Hg₃Se₂S [Cmc2₁] by r²SCAN+rVV10 => states at Fermi level with spin-orbit coupling 0.002 per eV per atom
Li3CeY2S6 [C2/m] by r2SCAN => field gradient Vzz (Y) 1.04 ×10²¹ V/m², field gradient's asymmetry (Y) 0.04
Ti₄W₂Si₃C₃ [C2/c] by r2SCAN => states at the Fermi level per eV per atom of its element (Ti 3d) 0.74, states at the Fermi level per eV per atom of its element (W 5d) 0.77, states at the Fermi level per eV per atom of its element (Si 3p) 0.19, states at the Fermi level per eV per atom of its element (C 2p) 0.069
YNiZn [Pmma] by r2SCAN => volume 18 Å³/atom